DFT results

[MACE-MPA-0 (machine-learned potential)] Nb4B2PtSe [P-6m2] (remark: without LO-TO splitting): highest zone-center phonon = 444 cm-1
[DFT-PBEsol] LaAuAl [C2/m] (remark: without LO-TO splitting): highest zone-center phonon = 291 cm-1
[MACE-MPA-0 (machine-learned potential)] Fe2CuPdTe8 [C2/m] (remark: without LO-TO splitting): highest zone-center phonon = 190 cm-1
[PET-OMat-S (machine-learned potential)] MoZr2TiN2 [Amm2] (remark: without LO-TO splitting): highest zone-center phonon = 589 cm-1
[DFT-PBEsol] TbPdAl5 [P4/mmm] (remark: without LO-TO splitting): highest zone-center phonon = 329 cm-1
[DFT-PBEsol] MgZn5S6 [P3m1] (remark: without LO-TO splitting): highest zone-center phonon = 400 cm-1
[DFT (r2SCAN)] Sr2UMgO6 [Fm-3m] (remark: without LO-TO splitting): highest zone-center phonon = 805 cm-1
[PET-OMat-S (machine-learned potential)] Ti6ZnGa [Pm-3] (remark: without LO-TO splitting): highest zone-center phonon = 320 cm-1